DFT results

monoclinic B5AsN4 (space group P2_1) | r2SCAN+rVV10 | mass density 3.16 g/cm^3 | energy relative to competing phases 186 meV/atom | cohesive energy (E_coh) 6.34 eV per atom
orthorhombic Ba2NiAlN3 (space group Pmc2_1) | DFT (r2SCAN) | largest site-resolved magnetic moment 1.01 μB | volume magnetization μ0M 0.00 T | E(lowest non-FM order) − E(FM) -61 meV per magnetic atom
tetragonal Pt2MnAl (space group I4/mmm), (112) face | DFT (r2SCAN) | E_surf 1.49 J/m²
TiMo4Ga2 (space group Pmm2) | DFT (r2SCAN) | volume 15.1 Å3/atom
HfMoTe5 (space group Pmn21), no spin | r2SCAN+rVV10 | theoretical energy gap 0.00 eV
orthorhombic Ba2CuSe3 (space group Pnma) | DFT (r2SCAN) | ΔHf -1.62 eV per atom
monoclinic GeV2S4 (space group Pm) | r2SCAN+rVV10 | net spin moment 0.57 μ_B/atom
hexagonal MgRu5 (space group P-6m2) | DFT (r2SCAN) | ΔHf 0.06 eV per atom